HSE gives CaCo2Sb2 (I4/mmm) a calculated band-gap energy of 0.00 eV.
r²SCAN+SOC gives C1 Sn1 Ti3 (Cmcm, #63) an average DOS within approximately ±0.4 eV of the Fermi level of 0.638 states/eV per atom.